DFT results

Crystal & Space group & Case & Method & Remark & Result \\
\hline
orthorhombic RhGeTe & Pbca, No. 61 & F at the Te position, at the allowed chemical potentials that minimize its formation energy & r²SCAN with HSE06 band edges & further charges may be stable & formation energy (charge +1, Fermi level at VBM) 1.37 eV; formation energy (charge 0, Fermi level at VBM) 2.02 eV \\
Y$_{0.75}$La$_{2.25}$Ru & Pnma, No. 62 & statistically disordered mixed crystal & r²SCAN & - & ΔH$_{mix}$ 6.0 meV/atom; alloy interaction parameter 0.043 eV per shared site; theoretical density 6.58 g/cm3; unit-cell volume increase over the Vegard value 0.8 % \\
hexagonal BaGeTeO$_{6}$ & P-6c2, No. 188 & self-trapped hole (STH) & r²SCAN & - & self-trapping energy 0.85 eV; level position above the VBM 2.52 eV; strain energy of the distorted lattice 1.67 eV \\
tetragonal palladium monoselenide & P4$_{2}$/mbc, No. 135 & O at the Se position, at (0.4, 0.9, 0.25), Wyckoff 8g, synthesis conditions most conducive to this defect & r²SCAN with HSE06 band edges & - & formation energy (charge 0, Fermi level at VBM) 0.85 eV \\
TiInO$_{3}$ & P-1, No. 2 & statistically disordered mixed crystal & r²SCAN+U & - & average Ti–O bond length 2.10 Å; average In–O bond length 2.18 Å \\
triclinic CaSn$_{2}$F$_{6}$ & P-1, No. 2 & F self-interstitial & r²SCAN+rVV10 with HSE06 band edges & - & charge-state transition level (+/-) referenced to the VBM 1.94 eV; charge-state transition level (+/-) under the CBM 2.36 eV \\
tetragonal GdPd$_{2}$Ge$_{2}$(101) surface & I4/mmm, No. 139 & outermost layer a half layer of Gd, subsurface Pd & r²SCAN & - & specific surface energy 1.32 J/m² \\
orthorhombic La$_{5}$CuTi$_{2}$O$_{7}$S$_{5}$(001) surface & Pnma, No. 62 & outermost layer S, subsurface a half layer of La, LaS and O, from the bulk band edges & HSE06 & - & EA 2.96 eV \\
SrCaF4 & R-3m & O on F's site, site 6c at 0 0 0.38 & r²SCAN with HSE06 band edges & - & number of unpaired spins in charge state +2 1; number of unpaired spins in charge state +1 0.00; number of unpaired spins in charge state 0 1; number of unpaired spins in charge state -1 0.00 \\
triclinic Bi$_{4}$V$_{2}$O$_{11}$ & P-1, No. 2 & Bi self-interstitial & r²SCAN with HSE06 band edges & further charges may be stable & number of unpaired spins in charge state +3 0.00; number of unpaired spins in charge state +2 1; number of unpaired spins in charge state +1 0.00 \\
tetragonal CuZn$_{2}$AlSe$_{4}$ & I-42m, No. 121 & N at the Se position & r²SCAN with HSE06 band edges & further charges may be stable & zero-phonon line energy E$_{ZPL}$ for capture of an electron by the defect with charge 0 1.81 eV; lattice relaxation energy for electron capture by the 0 charge state 0.20 eV; ⟨ħω⟩ (e⁻ capture, initial q = 0) 36 meV; Huang–Rhys factor (lower bound) for electron capture in the 0 charge state 5.6; classical nonradiative multiphonon (NMP) barrier for electron capture in charge state 0 3.22 eV; E$_{em}$ (radiative e⁻ capture, initial charge 0) 1.61 eV \\
D03 FeCo$_{3}$(110) surface & - & outermost layer FeCo$_{3}$, subsurface FeCo$_{3}$ & r²SCAN & - & m$_{loc}$ of the uppermost Fe sites 3.15 Bohr magnetons; m$_{loc}$ of the uppermost Co sites 2.03 Bohr magnetons \\
TaVO5 & P21/c & V on Ta's site, site 4e at 0.06 0.25 0.36, in the growth that favours it most & r²SCAN with HSE06 band edges & - & formation energy (charge +3, Fermi level at VBM) -2.57 eV; formation energy (charge 0, Fermi level at VBM) 0.58 eV; formation energy (charge -1, Fermi level at VBM) 3.18 eV; formation energy (charge -2, Fermi level at VBM) 6.19 eV \\
topaz-type Al$_{2}$GeO$_{4}$F$_{2}$ & - & Cl at the O position, Wyckoff site 4c, atomic coordinates 0.03, 0.25, 0.28 & r²SCAN with HSE06 band edges & - & number of unpaired spins in charge state +1 0.00; number of unpaired spins in charge state 0 1; number of unpaired spins in charge state -1 0.00 \\
trigonal AlGeP & P3m1, No. 156 & missing P atom, 1c (2/3, 1/3, 0.41), at the chemical potentials most favorable to the defect & r²SCAN with HSE06 band edges & - & formation energy with the Fermi level at midgap 2.47 eV \\
germanium & - & $\mathrm{K_{i}}$ migration, charge state +1 & HSE06 & - & 3D migration barrier 1.41 eV \\
cubic HfRh(100) surface & Pm-3m, No. 221 & outermost layer a half layer of Rh, subsurface Hf & r²SCAN & - & mean of the two principal surface stresses (tension positive) 1.7 N/m \\
LaPd2Ga2 & P4/nmm & neutral La vacancy, La-rich & r²SCAN & - & change in total magnetic moment 0.0 Bohr magnetons \\
double perovskite LiLa$_{2}$ReO$_{6}$(001) surface & - & outermost layer La$_{2}$O$_{2}$, subsurface 2 O, from the bulk band edges & r²SCAN & - & ionization energy 2.39 eV \\
RuSi4P4 & P1 & - & r²SCAN & - & E$_{f}$ -0.41 eV/atom \\
h-boron nitride & - & P interstitial defect & r²SCAN+rVV10 with HSE06 band edges & - & number of unpaired spins in charge state +2 1; number of unpaired spins in charge state +1 2; number of unpaired spins in charge state 0 1; number of unpaired spins in charge state -1 0.00; number of unpaired spins in charge state -2 1 \\
triclinic C$_{20}$H$_{12}$Cd$_{3}$N$_{14}$S$_{6}$ & P-1, No. 2 & - & r²SCAN+rVV10 & - & E$_{exf}$ 14.0 meV/Å^2; E$_{exf}$ 35 meV/atom; depth of the monolayer valence band maximum below the vacuum level 6.43 eV; electron affinity of the monolayer 4.06 eV \\
rhombohedral Li$_{2}$ReCl$_{6}$ & R-3, No. 148 & - & HSE06 & - & theoretical monolayer band gap 3.14 eV \\
monoclinic BaAlNbO$_{5}$ & C2/c, No. 15 & missing O atom, Wyck. 8f, x/a = 0.2, y/b = 0.43, z/c = 0.9 & r²SCAN with HSE06 band edges & further charges may be stable & zero-phonon transition energy for hole capture by the q = +1 defect 3.71 eV; d$_{FC}$ (hole capture, initial charge state +1) 1.05 eV; average vibrational quantum for hole capture by a center of charge +1 80 meV; lower limit on the Huang–Rhys factor for hole capture by a center of charge +1 13.3; ΔE$_{b}$ (classical, nonradiative hole capture, q = +1) 1.67 eV; E$_{em}$ (radiative h⁺ capture, initial charge +1) 2.65 eV \\